According to r2SCAN, Al2NP (Cm) has an electron band mass of 0.41 m₀.
According to r2SCAN, TlIn$_{4}$IBr$_{4}$ (Imm2) (remark: doubtful) has an electron band mass of 0.29 m₀.
At the rev-vdW-DF2 level, Pb5SnTe6 (C2/m) (remark: doubtful) shows an electron band mass of 0.13 m₀.
At the PBEsol level, Al2PNbO8 (Cmmm) shows an electron band mass of 0.94 m₀.